DFT results

When polar orthorhombic HfO2 with Ti substituting for 12.5% of the cations (biaxially strained (+2%) (111) film, single Hf28Ti4O64 SQS, coherent polarization reversal, O-crossing path through Pbcm (cation planes traversed)) is calculated with HSE06 on r2SCAN+rVV10 geometries, the theoretical electronic band gap (at the transition state) is 4.47 eV.